PBE0-D4//rev-vdW-DF2 predicts that gaseous CuC8H17N2 in the saturated vapor over solid Cu2(iPr-amd)2 (molecular solid, C2/c, 4 f.u. per primitive cell) (remark: the same calculation in rev-vdW-DF2 missed its lab check on differences between like compounds; melting and decomposition are ignored; this method overstates metal-organics' vapor pressures, on average over tenfold; a very soft mode may overstate the entropy and pressure) has a molar fraction at a saturation vapour pressure of 1 Torr of 1.8e-19.
r²SCAN-D4//rev-vdW-DF2 predicts that gaseous HgI2 in the saturated vapor over solid HgI2 (layered structure, space group P42/nmc, 8 formula units per primitive cell) (remark: the same calculation in rev-vdW-DF2 missed its lab check on differences between like compounds; melting and decomposition are ignored) has a molar fraction at a saturation vapour pressure of 1 Torr of 1.
r²SCAN-D4//rev-vdW-DF2 gives gaseous Cd2Br4 in the saturated vapor over solid CdBr2 (layered structure, space group P63mc, 2 formula units per primitive cell) (remark: the same calculation in rev-vdW-DF2 missed its lab check on differences between like compounds; melting and decomposition are ignored) a molar fraction at a saturation vapour pressure of 1 Torr of 0.0098.